{"compound": "LaAl3", "system": "slab cut parallel to the (0001) plane, approx. thickness 9 Å, Au instead of the outermost Al", "method": "r2SCAN+rVV10", "work function [eV]": 3.7}
{"compound": "L12 LaPd3", "space_group": "Pm-3m, no. 221", "system": "(111) surface, 9.6 Å slab", "method": "GGA-PBE", "work function [eV]": 3.5}
{"compound": "IrRh", "space_group": "Pmmm", "system": "(110) surface, 6.7 Å film", "method": "GGA-PBE", "work function [eV]": 5.2}
{"compound": "FeNiS4", "space_group": "P2/m, no. 10", "system": "(110) surface, 8.1 Å slab", "method": "optB88-vdW", "remark": "doubtful", "work function [eV]": 4.7}
{"compound": "rutile VO2", "system": "(001) surface, 5.7 Å slab", "method": "GGA-PBE", "work function [eV]": 4.9, "measured": "VO2 (P21/c): work function = 4.81 eV"}
{"compound": "AgZr2", "space_group": "I4/mmm, no. 139", "system": "(001) surface, 18.2 Å slab", "method": "GGA-PBEsol", "work function [eV]": 3.8}
{"compound": "CoNiAs2", "space_group": "P-3m1", "system": "(11-20) surface, 3.6 Å film", "method": "GGA-PBE", "work function [eV]": 4.8}
{"compound": "PdAg2", "system": "slab cut parallel to the (001) plane, around 9 Å thick, {110} surface in the parent cubic setting, substitutional Au on the outermost Ag sites", "method": "GGA-PBE", "work function [eV]": 5.0}
{"compound": "MoFe3", "space_group": "P63/mmc", "system": "(0001) surface, 6.1 Å film", "method": "GGA-PBEsol", "work function [eV]": 5.2}
{"compound": "L11 PtPd", "system": "(11-20) surface, 6.9 Å slab", "method": "GGA-PBEsol", "work function [eV]": 4.9}
{"compound": "C4Si", "space_group": "R-3m, no. 166", "system": "(10-11) surface, 9.5 Å slab", "method": "r²SCAN", "work function [eV]": 5.2}
{"compound": "Fe2TeSe", "space_group": "R-3m", "system": "(11-20) surface, 5.5 Å film", "method": "GGA-PBEsol", "remark": "doubtful", "work function [eV]": 4.5}